Simulation summary

ωB97X-D3(BJ) predicts that gaseous Mn(OH)(Me-amd) (name: (N,N'-dimethylacetamidinato)(hydroxo)manganese) has a Hirshfeld charge on the Mn atom of 0.50 e, a Hirshfeld charge on the hydroxo ligand of -0.33 e, a Hirshfeld charge on the N,N'-dimethylacetamidinato ligand of -0.17 e, a Hirshfeld spin population on the Mn atom of 4.67, a Hirshfeld spin population on the hydroxo ligand of 0.14 and a Hirshfeld spin population on the N,N'-dimethylacetamidinato ligand of 0.19.
ωB97X-D3(BJ) gives gaseous MnCp(CO)(PH3)⁺ (sextet, cation of: carbonyl(cyclopentadienyl)(phosphine)manganese) (remark: a ground state's spin is unsure) a Hirshfeld charge on the Mn atom of 0.37 e, a Hirshfeld charge on the cyclopentadienyl ligand of 0.04 e, a Hirshfeld charge on the carbonyl ligand of 0.21 e, a Hirshfeld charge on the phosphine ligand of 0.37 e, a Hirshfeld spin population on the Mn atom of 4.52 and a Hirshfeld spin population on the cyclopentadienyl ligand of 0.31.